Calculated properties

| crystal | space group | system | theory | E_form [eV] |
|---|---|---|---|---|
| Sr2Pd4As3Sb | P-4m2, tetragonal | V_Sr^{0} center, 30-atom cell, from the pure elements | PET-MAD-S 1.6 (machine-learned potential) | 3.8 |
| V3Mo2Pd | P4/mmm, tetragonal | Vac_Pd^{0} center, 24-atom cell, from the pure elements | MACE-MPA-0 (machine-learned potential) | 2.5 |